Calculated properties

Q: What does SCAN give for a two-dimensional (2D) nanosheet of InGaS2 (remark: doubtful: it includes the strain energy of another functional's geometry)?
A: The mixing enthalpy ΔH_mix with respect to InS and GaS in the same 2D structure is 9.125 meV atom⁻¹.

Task: estimate the PET-OMat-S (machine-learned potential) result for a sheet of InGa5S6 (remark: doubtful: the cell and its end members may not have kept one structure).
Answer: mixing enthalpy ΔH_mix with respect to InS and GaS in the same 2D structure 9.261 meV atom⁻¹

Task: estimate the RPBE result for a two-dimensional (2D) nanosheet of InGa3S4 (remark: doubtful: it includes the strain energy of another functional's geometry).
Answer: mixing enthalpy ΔH_mix with respect to InS and GaS in the same 2D structure 18.78 meV atom⁻¹